DFT results

Crystal  Symmetry  System  Functional  Remark  Result
CuAl7  P-1  with the lattice vectors of AgAl7  HSE06 hybrid DFT  -  calculated energy gap 0.00 eV
LuIn3GaN5  R3m  -  DFT (PBEsol)  -  elastic constant C33 259.5 GPa; elastic constant C44 35.97 GPa; Poisson's ratio (Voigt–Reuss–Hill average) 0.340; longitudinal sound speed in the polycrystalline material 5.278 km/s; aggregate shear-wave velocity VS 2.596 km/s; Debye temperature from elastic constants 353.2 K
MoIr2Zn  P4/mmm  -  DFT (PBEsol)  -  K0 269 GPa
V2WTa2  R-3m  -  SevenNet-l3i5 (machine-learned potential)  without LO-TO splitting  highest Γ-point phonon frequency 233 cm⁻¹
Cu3Au-type Pt3Cd  -  with the lattice vectors of Pt3Ag  HISS  -  calculated energy gap 0.00 eV
HgZn3S2Se2  Pmm2  -  DFT-LDA  -  enthalpy of formation -0.65 eV/atom
KNaYScS4  P2/m  -  r2SCAN+D3(BJ)  -  enthalpy of formation -2.16 eV/atom
W3Te4  P6_3/m  +3% uniaxial deformation along [1-100]  r2SCAN meta-GGA  -  c-axis lattice parameter 3.523 Å; D_calc 10.14 g/cm³; mean nearest-neighbour distance 2.733 Å; minimum first-shell coordination distance d_min of Te 2.721 Å; maximum distance from Te to its first-shell neighbors 3.291 Å; strain averaged over the two transverse directions -0.740 %
BaPtF6  R-3m  -  SevenNet-l3i5 (machine-learned potential)  without LO-TO splitting  highest Γ-point phonon frequency 564 cm⁻¹
ZnCd2C3N6  C2/m  -  DFT (PBEsol)  -  aggregate shear-wave velocity VS 2.408 km/s; Debye temperature from elastic constants 352.4 K
HgSnAs2  I-42d  -  mBEEF  -  cell volume per atom 28.4 Å3/atom
CaMoB4  P6/mmm  -  r2SCAN+rVV10  -  ρλ along the c-axis 41.04 10⁻¹⁶ Ω m²